Crystal; Space group; System; Theory; Isotope shift of the harmonic wavenumber (¹⁵N in place of ¹⁴N at the defect's N) [cm-1]
zinc-blende GaP; F-43m, no. 216; defect pair of a P monovacancy and a N-on-P substitution, charge +1, C1 symmetry, local vibrational mode: the 2nd highest of 3; r2SCAN meta-GGA; -14.0